GGA-PBEsol predicts that orthorhombic Co$_{3}$FeGe in Cmcm (at 2 GPa) has a magnetic moment of 1.27 μB per atom.

GGA-PBEsol gives IrCo2 in P-3m1 (+0.8% biaxial strain in the (0001) plane) a magnetic moment of 0.00 μB per atom.

PBEsol+SOC predicts that rhombohedral NiFe$_{3}$ in R-3m has a magnetic moment of 2.12 μB per atom.

HSE gives CrGaBr2F in P4/mmm (spins alternating (100) planes) a magnetic moment of 0.00 μB per atom.